First-principles data

According to r2SCAN+rVV10, a shorted capacitor of tetragonal (P4mm) PbTiO3 (001) between Rh-ended RhAl(001) electrodes (16 cation planes thick, ending in TiO2 below and PbO above, CsCl-type RhAl strained to fit the film, abrupt single-domain model, polarized toward the top interface) (remark: not checked against measurements) has a mean out-of-plane polar cation-anion offset in the bulk of 0.41 Å.